At the r2SCAN+rVV10 level, the reaction Ni* + F* + HCOOH(g) → Ni(HCOO)* + HF(g) at a top Ni atom (originally bonded to 5 F) on NiF2(110) (1.20 nm² supercell) (remark: not checked against measurements) shows a reaction energy of the ligand uptake step of -0.79 eV.

According to HSE06-D3(BJ)//r2SCAN+rVV10, the reaction Mg(acnac)* + F* + Hacnac(g) → Mg(acnac)2* + HF(g) (acnac = 4-iminopent-2-en-2-olate) at a top Mg atom (originally bonded to 5 F) on MgF2(110) (1.58 nm² cell) (remark: not checked against measurements; a state may be metastable) has a reaction energy of the ligand uptake step of 1.10 eV.

According to r2SCAN+rVV10, the reaction Sc(OCH3)* + F* + Si(CH3)3(OCH3)(g) → Sc(OCH3)2* + SiF(CH3)3(g) at a top Sc atom (originally bonded to 6 F) on ScF3(100) (6-fold coordinated site) (1.62 nm² supercell) (remark: not checked against measurements) has a reaction energy of the ligand uptake step of -0.05 eV.

At the ωB97M-V//r2SCAN+rVV10 level, the reaction Mn* + SMe2(g) → Mn(SMe2)* at a top Mn atom (originally bonded to 5 Cl) on MnCl2(10-14) (1.58 nm² supercell) (remark: not checked against measurements) shows a reaction energy of the ligand uptake step of -0.99 eV.

At the rev-vdW-DF2//r2SCAN+rVV10 level, the reaction SnI2* + F* + SiI4(g) → SnI3* + SiFI3(g) at a top Sn atom (originally bonded to 6 F) on SnF4(001) (1.65 nm² cell) (remark: not checked against measurements; a state may be metastable) shows a reaction energy of the ligand uptake step of -0.75 eV.

According to rev-vdW-DF2//r2SCAN+rVV10, the reaction Ga(Me2amd)* + F* + H(Me2amd)(g) → Ga(Me2amd)2* + HF(g) (Me2amd = N,N'-dimethylacetamidinate) at a top Ga atom (originally bonded to 6 F) on GaF3(01-12) (6-fold coordinated site) (2.01 nm² supercell) (remark: not checked against measurements; a state may be metastable) has a reaction energy of the ligand uptake step of 0.42 eV.

According to r2SCAN+rVV10, the reaction Al(dmae)2* + F* + Hdmae(g) → Al(dmae)3* + HF(g) (dmae = 2-dimethylaminoethoxide) at a top Al atom (originally bonded to 3 O and 3 F) on fluorine-passivated α-Al2O3(0001) with 15.3 fluorine atoms per nm² (1.37 nm² supercell) (remark: not checked against measurements; a state may be metastable; crowded by its periodic images) has a reaction energy of the ligand uptake step of 0.63 eV.

At the RPBE//r2SCAN+rVV10 level, the reaction Hf(hfac)2* + F* + Hhfac(g) → Hf(hfac)3* + HF(g) at a top Hf atom (originally bonded to 6 F; already out on the surface, 6.3 Å from its lattice site) on surface-fluorinated monoclinic HfO2(-111) (F coverage: 18.3 atoms/nm²) (for a reconstructed variant of the surface, lateral cell area 1.31 nm²) (remark: not checked against measurements; crowded by its periodic images; the surface has many rebuilt forms, and lower ones may exist; the surface is metastable, as it has a lower form) shows a reaction energy of the ligand uptake step of 1.98 eV.